DFT results

formula & symmetry & experimental value & functional & result \\
\hline
TiBe5 & P6/mmm & - & r2SCAN & density 2.74 g/cm³; energy above competing phases 6 meV/atom; cohesive energy 4.16 eV/atom; states at Fermi level 0.32 per eV per atom \\
rhombohedral potassium iodate (KIO$_{3}$) & No. 146 & KIO3 (P1): density = 3.9 g/cm³ (293 to 298 K) & r2SCAN & density 4.00 g/cm³; energy above competing phases -95 meV/atom; cohesive energy 3.12 eV/atom \\
CdSbS2Br & C2/m & - & r2SCAN+rVV10 & density 5.12 g/cm³; energy above competing phases -19 meV/atom; cohesive energy 3.00 eV/atom \\
trigonal Rb$_{3}$RhH$_{6}$ & No. 164 & - & r2SCAN & density 2.70 g/cm³; energy above competing phases 30 meV/atom; cohesive energy 2.53 eV/atom \\
EuS2 & I4/mcm & - & r2SCAN & density 5.32 g/cm³; energy above competing phases 82 meV/atom; cohesive energy 4.32 eV/atom; states at Fermi level 0.06 per eV per atom \\
rock-salt scandium monoarsenide & - & cohesive energy = 945 kJ/mol (heats of formation) & r2SCAN & density 4.85 g/cm³; energy above competing phases -408 meV/atom; cohesive energy 5.04 eV/atom; states at Fermi level 0.11 per eV per atom \\
rhombohedral PtRhO$_{2}$ & No. 166 & - & PBEsol & density 11.76 g/cm³; states at Fermi level 0.10 per eV per atom \\
ScC2O3 & C2/m & - & r2SCAN+rVV10 & density 2.76 g/cm³; energy above competing phases 313 meV/atom; cohesive energy 6.54 eV/atom \\